Calculated properties

PbS (lead sulphide) (P6_3mc, hexagonal), (11-20) face, slab thickness = 4.1 Å | revPBE | ionization energy: 4.62 eV [experiment: PbS (Fm-3m): ionisation energy = 5 eV (photoemission threshold)]
AgCrSeTe (Cm, monoclinic) | LDA | volume per atom: 21.6 Å^3/atom